Task: estimate the SevenNet-0 (machine-learned potential) result for MgMnMo2O8 [P2] (1 + 1 superlattice).
Answer: shear modulus (Hill average) 34.95 GPa, Young's modulus (Hill average) 95.32 GPa, highest zone-centre vibration of the computed cell 809.9 cm⁻¹, Poisson's ratio (Hill average) 0.364, longitudinal speed of sound in a polycrystal 5.875 km/s and transverse speed of sound in a polycrystal 2.720 km/s